First-principles data

Crystal & Symmetry & Functional & Formation enthalpy [eV atom⁻¹] \\
\hline
NdGaSb2 & I-42d & r2SCAN+rVV10 & -0.8 \\
tetragonal ZrTi$_3$Al$_4$ intermetallic & No. 123 & r2SCAN & -0.4 \\
orthorhombic calcium mercury oxide (Ca$_3$HgO$_4$) & No. 59 & r2SCAN & -2.4 \\
orthorhombic Nb$_3$SiC & No. 63 & r2SCAN & -0.7 \\
Rb2W(O2)4 & R-3c & r2SCANh & -1.2 \\
MgPtGa4 & Cmcm & r2SCAN+rVV10 & -0.4 \\
tetragonal yttrium vanadate (YVO$_4$) & No. 141 & r2SCANh & -3.3 \\
orthorhombic Hg$_5$Pb intermetallic & No. 59 & r2SCAN+rVV10 & 0.0 \\
rhombohedral aluminium arsenite (AlAsO$_3$) & No. 148 & r2SCAN & -2.3 \\
chalcopyrite BeSiSb$_2$ & - & HSEsol & 0.0 \\
trigonal indium tin telluride (InSn$_2$Te$_3$) & No. 164 & r2SCAN & -0.3 \\
monoclinic Sr$_2$Co(BO$_3$)$_2$ & No. 12 & r2SCAN+U & -2.8 \\